| compound | symmetry | theory | result |
|---|---|---|---|
| KTl₂CaCl₅ | Cmc2₁, No. 36 | r2SCAN+rVV10 | minimum calcium–chlorine bond distance d_min 2.71 angstrom; minimum potassium–chlorine bond distance d_min 2.93 angstrom; minimum thallium–chlorine bond distance d_min 3.08 angstrom |
| Na3Ag5Br8 | R-3m | r2SCAN+rVV10 shifted to the HSE06 gap | calculated absorption onset relative to the band gap 1.72 eV; direct absorption edge (α = 10 μm⁻¹) 4.63 eV; α_dir(589 nm) 0.00 per μm; ideal PCE at 0.5 μm absorber thickness (direct transitions only) 0.3 % |
| bismuth ferrite | R3̄, No. 148 | r2SCAN+U | E_f -1.47 eV per atom |
| YNi₃Zn₉ | C2/m, No. 12 | r2SCAN meta-GGA | minimum nickel–zinc bond distance d_min 2.45 angstrom; minimum yttrium–zinc bond distance d_min 2.98 angstrom |